Computed values

PET-OMat-S (machine-learned potential) run on YPd2Sn2 (space group P4/nmm, tetragonal) finished: average volume per atom = 22.0 Å³/atom
r2SCAN meta-GGA run on BaSrNiSbO6 (space group F-43m, cubic) finished: average volume per atom = 12.5 Å³/atom
SG4 run on Cd3HgSn2Si2P8 (space group C2, monoclinic) finished: average volume per atom = 22.9 Å³/atom
r2SCAN meta-GGA run on Fr4HgP2 (space group C2/m, monoclinic) finished: average volume per atom = 47.4 Å³/atom